First-principles data

We ran r2SCAN+rVV10 on monoclinic Pt5Hf4SnS20 (platinum hafnium tin sulfide) in P2/m and found that its volume is 20.6 Å³ per atom. When pyrite-type MgF2 is calculated with DFT-r2SCAN, the lattice thermal conductivity in its best direction at 300 K by the Boltzmann equation in r2SCAN is 9.76 W/(m K) and the rise in the lattice thermal conductivity in r2SCAN at 300 K with one isotope of each element is 1.0 %.